DFT results

unsupported (112) nanosheet comprising 8 cationic layers of t-Hf0.5Zr0.5O2 (P42/nmc), 3 NH3 adsorbed on each side of the slab per 37 Å² cell, Hf and Zr on alternating planes, indexed to a 3.6 × 3.6 × 5.2 Å bulk cell
functional: LDA on r²SCAN+rVV10 geometries
remark: not checked against measurements; it may have no barrier to the lower form; some molecules are loosely bound and turn easily; sensitive to the arrangement of H; only metastable
unsigned vacuum potential jump ΔV_vac between opposite faces: 0.02 eV

a free-standing (001) film of 6 cation layers cut from θ (C2/m) Al2O3, indexed on a 11.8 × 2.9 × 5.6 Å cell, 2×1 cell, with 2 HF taken up on each face per 34 Å² cell
functional: r²SCAN+rVV10
remark: not checked against measurements; sensitive to the arrangement of H
unsigned vacuum potential jump ΔV_vac between opposite faces: 0.00 eV
ionization potential change ΔI compared with the bare slab (bulk valence band top to vacuum level, both faces averaged): 0.07 eV

a free-standing (100) film of 6 cation layers cut from monoclinic (P21/c) HfO2, with 1 NH3 taken up on each face per 27 Å² cell
functional: HSE06 on r²SCAN+rVV10 geometries
remark: not checked against measurements; sensitive to the arrangement of H
unsigned vacuum potential jump ΔV_vac between opposite faces: 0.01 eV
ionization potential change ΔI compared with the bare slab (bulk valence band top to vacuum level, both faces averaged): -2.12 eV

freestanding SnO2 thin film with (100) surfaces and 6 cation layers derived from the orthorhombic α-PbO2-type structure (Pbcn), orientation given for a 4.7 × 5.7 × 5.2 Å bulk cell, each surface carrying 2 adsorbed HF per 30 Å²
functional: r²SCAN on r²SCAN+rVV10 geometries
remark: not checked against measurements; sensitive to the arrangement of H
unsigned vacuum potential jump ΔV_vac between opposite faces: 0.00 eV

free-standing (100) slab of nonpolar orthorhombic (Pbcn) ZrO2 with 6 cation layers, orientation given for a 5.0 × 5.6 × 5.2 Å bulk cell, each surface carrying 2 adsorbed H2O per 29 Å²
functional: PBEsol on r²SCAN+rVV10 geometries
remark: not checked against measurements; the Pbcn crystal isn't quite a minimum; sensitive to the arrangement of H
unsigned vacuum potential jump ΔV_vac between opposite faces: 0.00 eV

cubic MgO (110) slab model (rock salt, Fm-3m, 10 cation layers, no substrate), 2×2 slab, coverage of 5 H2O per 50 Å² on each face
functional: LDA on r²SCAN+rVV10 geometries
remark: not checked against measurements; some molecules are loosely bound and turn easily; sensitive to the arrangement of H
unsigned vacuum potential jump ΔV_vac between opposite faces: 0.00 eV

anatase TiO2 (100) (bulk I41/amd, free-standing slab, 8 cation layers), 2×1 slab, coverage of 4 HF per 72 Å² on each face
functional: LDA on r²SCAN+rVV10 geometries
remark: not checked against measurements; sensitive to the arrangement of H
unsigned vacuum potential jump ΔV_vac between opposite faces: 0.00 eV